Formula	Space group	System	Theory	Remark	Result
amorphous In-Zn-O with In:Zn = 1:3	-	O atom (bonded to 3 In and 1 Zn; 3.80 Å from the defect) at an O vacancy (charge +2; the missing O was bonded to 1 In and 4 Zn; nearest metals Zn at 2.0 Å, Zn at 2.1 Å, Zn at 2.3 Å, In at 2.4 Å and Zn at 3.0 Å)	DFT (r2SCAN)	not checked against measurements; a learned potential made the glass; includes a lasting rearrangement of the glass; without the cell's charged background, about 0.2 eV higher per unit of positive charge; with the core hole its sign may differ	initial-state O 1s core-level shift (CLS) from the mean O binding energy in the defect-free film 0.20 eV; O 1s binding energy shift without final-state effects, relative to the same atom in the absence of the defect 0.02 eV
product complex (PC) for the ligand exchange Nb(C₂H₅)F₄(g) + Zn(C₂H₅)₂(g) → Nb(C₂H₅)₂F₃(g) + Zn(C₂H₅)F(g)	-	singlet	ωB97X-D3(BJ)	-	length of the Nb–F bond that is cleaved in the reaction 2.14 Å; Mayer bond order (MBO) of the Nb–F bond cleaved during the reaction 0.37; length of the Zn–C bond that is cleaved in the reaction 4.56 Å; Mayer bond order (MBO) of the Zn–C bond cleaved during the reaction 0.00; Nb-C bond distance (bond that forms during the reaction) 2.17 Å; Nb-C MBO (bond formed on reaction) 1.07
(01-12)-oriented InF₃ surface	-	reaction In* + 3 F* + CF3COOH(g) → In vacancy + InF2(CF3COO)(g) + HF(g) at a top In atom (originally bonded to 6 F), 1.17 nm² cell	r²SCAN+rVV10	this method missed its lab check on which materials etch	energy of the overall reaction per atom removed 4.53 eV
α-Al2O3	R-3c	Ag on Al's site, net spin 0 μB at charge +2 and 1 μB at charge +1	DFT (r2SCAN)	this method missed its lab check	transition level ε(+2/+1) measured from the VBM 0.32 eV; transition level ε(+2/+1) measured down from the CBM 6.83 eV
ZnMgSe₂	P-4m2	Wᵢ center, an ordered alloy	DD-RSH-CAM	a lower state may be missing; spin-orbit coupling matters here, and is left out; less sure for a partly filled d or f shell; this method missed its lab check	transition level ε(+3/+2) measured from the VBM 1.50 eV; transition level ε(+3/+2) measured down from the CBM 2.25 eV; transition level ε(+2/+1) measured from the VBM 2.32 eV; transition level ε(+2/+1) measured down from the CBM 1.43 eV; transition level ε(+1/0) measured from the VBM 3.20 eV; donor ionization energy (+1/0) 0.55 eV
HfO2/SiO2 on Si(110)	-	interstitial H (charge -1; 0.6 Å into the amorphous SiO2 from the SiO2/HfO2 interface nearest the channel's lower face; nearest its centre are H at 0.0 Å, Hf at 2.0 Å and O at 2.2 Å) in a stack	PBEsol on HSE06 geometries	atoms' shifts narrowly missed their lab check; one small model of the interface	initial-state Hf 4f XPS shift produced by the defect at a single atomic site 3.6 Å from its center -0.08 eV; initial-state Si 2p XPS shift produced by the defect at a single atomic site 3.6 Å from its center -0.42 eV; initial-state O 1s XPS shift produced by the defect at a single atomic site 3.7 Å from its center -0.34 eV
reaction (Cp)* → CHCHCHCHCH* on Co/Si-terminated CoSi2(110)	-	-	harmonic transition-state theory on RPBE//rev-vdW-DF2	-	log10(kf/s⁻¹) at 200 °C 5.3; log10(kf/s⁻¹) at 300 °C 6.8; log10(kf/s⁻¹) at 400 °C 7.9; log10 kr (s⁻¹) for the reverse reaction at 300 °C 5.2
gas-phase silylation Rh(hfac)(CO)2 + SiHCl3 → Rh(SiCl3)(CO)2 + Hhfac	-	Hhfac: hexafluoroacetylacetone (enol), hfac: hexafluoroacetylacetonate	transition-state theory with Eckart tunneling on ωB97M-V//ωB97X-D3(BJ)	not checked against measurements	log10(k∞/k_coll) at 100 °C -17.4; log10(k∞/k_coll) at 200 °C -14.8; log10(k∞/k_coll) at 300 °C -13.2; log10(k∞/k_coll) at 400 °C -12.0
Pd_5 on the α-cristobalite SiO₂(101) surface, surface F concentration 4.9 nm⁻²	-	lowest form found, unreacted with the surface	rev-vdW-DF2	the same calculation in r2SCAN+rVV10 missed its lab check; includes a change of depth between the clusters	fragmentation energy, N → 3 + 2 atoms, both fragments adsorbed 3.33 eV
breaking of the Mo-O bond in a cluster model of MoO₃, MoO₂(OH)-OMoO₂OH, on reaction with OH⁻ in the aqueous phase	-	6 further explicit waters, etchant at 1 mol/L, hydrolysis	ωB97M-V/SMD//B3LYP-D4	this method missed its lab check; includes the metal's uptake of water; the metal may hold too few waters; forms with a further bridge, which can be much lower, were left out	complexation free energy at 25 °C (reactant complex minus separated reactants) -100.1 kJ/mol; G(TS) − ΣG(isolated reactants) for Mo–O bond cleavage at 25 °C -58.8 kJ/mol; ΔG(separated reactants → product complex) at 25 °C -75.0 kJ/mol
ZnGaInO₄	P2/m	Mn_Ga center, Ga and Zn ordered in rows, charge -1, spin 5/2, about Cs symmetry, nucleus: Ga with 5 O at 1.84 to 2.22 Å, 3.33 Å from the atom with the most spin, mean of 2 alike	hybrid DFT (HSE06)	the sign means little, as η is near 1	e²qQ/h for ⁶⁹Ga 17.5 MHz; asymmetry parameter η 0.96
vacuum-separated Hf₀.₅Zr₀.₅O₂ (110) slab containing 6 cation planes and constructed from the tetragonal structure (space group P42/nmc)	-	indexed on a 3.6 × 3.6 × 5.2 Å cell, Hf and Zr in alternate planes, with 2 H2O taken up on each face per 26 Å² cell	r²SCAN+rVV10	not checked against measurements; the bare film is only metastable; it may have no barrier to the lower form; sensitive to the arrangement of H; only metastable	IE shift vs. bare film (from bulk Ev, avg. of both faces) -2.12 eV
gas-phase formation of Sc(NH₂)₃ and HBr from Sc(NH₂)₂Br and NH₃ by protonolysis	-	-	r²SCAN-D4//ωB97X-D3(BJ)	the same calculation in ωB97M-V missed its lab check on transition metals' reaction enthalpies	298 K reaction enthalpy 128.7 kJ/mol
breaking of the Si-N bond by HF₂⁻(aq) in SiN_x modeled as the cluster Si(OH)₃-NH₂	-	1 further explicit water, etchant at 1 mol/L, associative path	DLPNO-CCSD(T)/CBS//B3LYP-D4 plus ωB97M-V/SMD solvation	this method missed its lab check; with so few waters the barrier may be far off; ωB97M-V's Si-N barriers are far below those from measured etch rates	Gibbs energy of activation at 25 °C taken as the largest increase from the reactants or any preceding minimum 49.8 kJ/mol; log10 of the per-bond transition state theory rate in s⁻¹ at 25 °C in 1 M etchant 4.1
amorphous In-Zn oxide (In:Zn = 1:1)	-	O atom (bonded to 2 In and 2 Zn; to 2 In and 1 Zn without the defect; 2.65 Å from the defect) at interstitial H (charge -1; as H on metal; nearest metals In at 1.9 Å, Zn at 2.0 Å, In at 2.2 Å, In at 3.0 Å and In at 3.4 Å)	HSE06 on r²SCAN geometries	such values missed their lab check; a learned potential made the glass; usually not the lowest form at this charge; includes a lasting rearrangement of the glass	NQCC C_Q for ¹⁷O 1.88 MHz
Zr	P63/mmc	dissolved Nb	PBEsol on r²SCAN geometries	the same calculation in r2SCAN missed its lab check on differences between solutes	equilibrium Ea for diffusion via vacancies, from the ground-state site 2.71 eV
Br in place of one Ti atom 4.6 Å below the Si/Ti-terminated C54-TiSi2(131) surface	-	axes a < b < c, Br relaxes off the site	r²SCAN+rVV10 on rescaled rev-vdW-DF2 geometries	the same calculation in rev-vdW-DF2 missed its lab check on pure metals; a host atom moved far off its site; metastable, as a structure with a displaced host atom lies lower	E_sub (Br from HBr(g) − ½H₂(g), Ti to Ti(s)) 5.80 eV
amorphous multicomponent oxide with In, Ga and Zn cations in a mole ratio of 5:1:6	-	In atom (bonded to 5 O; 3.52 Å from the defect) at interstitial H (charge -1; as H on metal; nearest metals Zn at 1.6 Å, In at 2.0 Å, In at 3.3 Å, In at 3.3 Å and Zn at 3.4 Å)	DFT (r2SCAN)	such values missed their lab check, which had only other elements; a learned potential made the glass; usually not the lowest form at this charge	C_Q(¹¹⁵In) 236 MHz; electric field gradient asymmetry parameter 0.81
amorphous GeSe₂ network	-	reaction Se-Se + H2 → Se-H + H-Se of one molecule with one Se-Se bond, at one 2.31 Å bond picked for a low transition state and for a low product, with the attacked Se bonded to 1 Se and 1 Ge, and the leaving Se to 1 Se and 1 Ge at an angle of 100° to the bond	r²SCAN+rVV10	barely checked against measurements; a learned potential made the glass; other bonds change too; probably about 0.2 eV too low, to judge by coupled cluster on molecules; the highest of 2 saddles; a higher saddle may lie on the way	transition state energy ETS (referenced to the free gas and pristine glass) 0.87 eV; activation energy relative to the molecule's lowest-energy state next to the bond 0.97 eV
WC	P-6m2	cleavage along the (01-12) plane, WC-type structure, with a stepped cut in a cell of 5.79 × 5.82 Å	DFT (r2SCAN)	not checked against measurements; r2SCAN probably overstates the clean faces' magnetism	Griffith work of fracture after relaxation (both fracture surfaces together, lowest-energy structure identified by r2SCAN) 8.06 J/m2
adsorbed In 6-mer on clean rutile-type TiO₂(110)	-	lowest form found, unreacted with the surface	r²SCAN+rVV10	this method missed its lab check; a larger cell may hold a lower, longer shape; depends on the slab's thickness; the flat form isn't level	Eb = [n E_adatom/slab − E_cluster/slab − (n − 1) E_slab]/n -0.43 eV; energy required to detach a single atom from the cluster onto the bare surface as an isolated adatom -0.78 eV; per-atom atomization energy of the supported cluster, to free atoms and the bare surface 2.29 eV; fragmentation energy, N → 4 + 2 atoms, both fragments adsorbed -0.93 eV; fragmentation energy, N → 3 + 3 atoms, both fragments adsorbed -1.07 eV
N2O adsorbed on Rh(111) precovered with 1.9 (MeCp) per nm²	-	1.57 nm² cell	rev-vdW-DF2	-	d_min(N–Rh), adsorbate N to surface Rh 2.00 Å; d_min(O–Rh), adsorbate O to surface Rh 2.06 Å; d(N–N) in the adsorbate 1.21 Å; r(N–O) within the adsorbate 1.35 Å
amorphous In-Zn oxide (In:Zn = 2:1)	-	O atom (bonded to 2 In and 2 Zn at 1.91 to 2.26 Å), defect-free, quenched sample 3	HSE06 on r²SCAN geometries	such values missed their lab check; a learned potential made the glass	NQCC C_Q for ¹⁷O 2.20 MHz
Zn_Hf point defect close to the interface of amorphous HfO₂ on amorphous InGaZnO₄	-	0.5 Å into the amorphous HfO2 from interface 2, at a site bonded to 8 O	TASK	one site in one model; shallow levels aren't counted; includes a wider rearrangement of the stack	most stable defect charge state with the Fermi energy at the amorphous InGaZnO₄ valence-band edge 2 e; equilibrium defect charge in the n-type limit, EF = EC of amorphous InGaZnO₄ -2 e